Computed values

crystal	symmetry	theory	D<sub>calc</sub> [g/cm^3]	signed distance to the hull of all other phases (positive above) [meV atom⁻¹]	density of states at the Fermi level [per eV per atom]
O<sub>2</sub>SnV	Cmcm, no. 63	r2SCAN+U+rVV10	5.31	144	0.28